DFT results

[DFT-PBEsol] TaNbAl6 (P4/mmm, #123), neutral Nb vacancy, pure-element reservoirs, 32-atom supercell (remark: doubtful: it includes the strain energy of another functional's geometry): formation energy = 2.68 eV
[DFT-PBEsol] TaNbO5 (Pm, #6), neutral Nb self-interstitial, biaxially strained by +1% in the (001) plane (ordered-cell indices), supercell of 28 atoms, chemical potentials of the pure elements: formation energy = 1.37 eV
[DFT-PBEsol] AuSn4 (C2/c, #15), neutral Au vacancy, 30-atom simulation cell, Au-rich chemical potentials: formation energy = 0.92 eV
[LAK] Cd4TeSe3 (P-43m), neutral Te vacancy, 32-atom cell, from the pure elements (remark: doubtful: it includes the strain energy of another functional's geometry): formation energy = 1.54 eV
[rev-vdW-DF2] WMoSSe3 (P3m1, #156), neutral Mo self-interstitial, pure-element reservoirs, 24-atom supercell: formation energy = 2.74 eV
[BLYP] SnGe3Te4 (Cm), neutral Ge interstitial, 24-atom cell, from the pure elements (remark: doubtful: it includes the strain energy of another functional's geometry): formation energy = 3.69 eV
[MACE-MPA-0 (machine-learned potential)] Ge11Si4C (Pm, #6), neutral Si vacancy (site 1 of 4), pure-element reservoirs, 32-atom supercell: formation energy = 1.60 eV
[PET-OMAD-S (machine-learned potential)] GeSi3C3Sn (P3m1, #156), neutral Sn-on-Ge antisite defect, pure-element reservoirs, 32-atom supercell: formation energy = 0.65 eV
[MACE-MPA-0 (machine-learned potential)] In2PSb (P3m1), neutral In-on-Sb antisite (site 2 of 2), 32-atom cell, from the pure elements: formation energy = 0.91 eV
[DFT-r2SCAN] bcc wolfram, neutral vacancy, pure-element reservoirs, 32-atom supercell: formation energy = 3.65 eV; vs lab value: W (bcc, Im-3m): vacancy formation energy = 3.95 eV
[DFT-PBE] WTiC2 (R-3m, #166), neutral W-on-Ti antisite defect, pure-element reservoirs, 28-atom supercell: formation energy = 2.56 eV
[rev-vdW-DF2] Hf3SSe2Te3 (P3m1, #156), neutral Se-on-S antisite defect, pure-element reservoirs, 36-atom supercell: formation energy = 0.54 eV
[MACE-MPA-0 (machine-learned potential)] Nb2MoN3 (P-6m2, #187), neutral N vacancy (next to 3 Mo and 3 Nb), pure-element reservoirs, 24-atom supercell: formation energy = 2.42 eV
[PW91] K3Cl2Br (P-6m2, #187), neutral Br self-interstitial, pure-element reservoirs, 24-atom supercell (remark: doubtful: it includes the strain energy of another functional's geometry): formation energy = 0.91 eV
[MACE-MPA-0 (machine-learned potential)] Ta3NbN4O4 (Cm, #8), neutral N vacancy (next to 2 Ta), pure-element reservoirs, 36-atom supercell: formation energy = 2.41 eV
[DFT-PBEsol] TaSiC2 (P63mc, #186), neutral Si-on-C antisite defect (4-fold site), pure-element reservoirs, 32-atom supercell: formation energy = 2.65 eV
[MACE-MPA-0 (machine-learned potential)] HfZrSi2O8 (I-4m2), neutral Si vacancy (site 2 of 2), 36-atom cell, from the pure elements: formation energy = 14.38 eV
[DFT-PBEsol] Sc4MgZnS8 (F-43m, #216), neutral Zn self-interstitial, pure-element reservoirs, 28-atom supercell (remark: doubtful): formation energy = 1.09 eV
[DFT-PBEsol] lithium bromide (I4/mmm, #139), neutral Li vacancy, in-plane strain: +2% biaxial, plane: (001), cell size: 32 atoms, μ_Br at the Br-rich limit: formation energy = 0.77 eV
[DFT-PBE] TaNbS4 (P-6m2, #187), neutral C at an interstitial site, pure-element reservoirs, 24-atom supercell (remark: doubtful: it includes the strain energy of another functional's geometry): formation energy = 3.19 eV
[DFT-PBEsol] GeSb2Te4 (R3m), neutral Te interstitial, 28-atom cell, from the pure elements (remark: doubtful: it includes the strain energy of another functional's geometry): formation energy = 1.57 eV
[SevenNet-0 (machine-learned potential)] Ba3CaH8 (Pm-3m, #221), neutral Ba vacancy, pure-element reservoirs, 48-atom supercell: formation energy = 4.22 eV
[DFT-r2SCAN] beta′-ZnAg, neutral B at an interstitial site, 32-atom simulation cell, Ag-rich chemical potentials (remark: doubtful: it includes the strain energy of another functional's geometry): formation energy = 2.37 eV
[DFT-r2SCAN] SbNiO3 (R3, #146), neutral Sb vacancy (site 2 of 2), pure-element reservoirs, 40-atom supercell (remark: doubtful): formation energy = 1.63 eV
[DFT-PBEsol] lead zirconate titanate 50/50 (Pm, #6), neutral Pb vacancy, pure-element reservoirs, 30-atom supercell: formation energy = 3.83 eV
[DFT-PBE] WMoO6 (P4cc, #103), neutral O vacancy (next to 1 W), pure-element reservoirs, 32-atom supercell: formation energy = 2.56 eV
[DFT-PBE] Hf4Al2CN (P-3m1, #164), neutral Al vacancy, pure-element reservoirs, 32-atom supercell: formation energy = 3.04 eV
[SevenNet-0+D3(BJ) (machine-learned potential)] stishovite (silicon(IV) oxide), neutral O vacancy, in-plane strain: +1.2% biaxial, plane: (001), cell size: 24 atoms, μ_Si at the Si-rich limit: formation energy = 3.19 eV
[DFT-PBE] Rb2IrF6 (P-3m1, #164), neutral F self-interstitial, pure-element reservoirs, 27-atom supercell: formation energy = -0.65 eV
[PET-OMat-S (machine-learned potential)] Sn4S5Se2Te (Cm, #8), neutral S vacancy (site 4 of 4), pure-element reservoirs, 24-atom supercell: formation energy = 1.10 eV
[r2SCAN+D3(BJ)-ATM] CuAgBr2 (P-4m2), neutral Ag-on-Cu antisite, 32-atom cell, from the pure elements: formation energy = -0.16 eV
[PET-OMat-S (machine-learned potential)] bulk Janus 2H-MoSSe, neutral Mo-on-S antisite defect, pure-element reservoirs, 24-atom supercell (remark: doubtful: it includes the strain energy of another functional's geometry): formation energy = 4.86 eV